Formula; Symmetry; Method; Valence spin splitting [meV]; Valence spin splitting coefficient α [eV Å]; Conduction spin splitting [meV]; Conduction spin splitting coefficient α [eV Å]
ordered ZrPtSn0.5Ge0.5; Pm, monoclinic; r2SCAN with spin–orbit coupling; 0.00; 0.05; 16; 0.28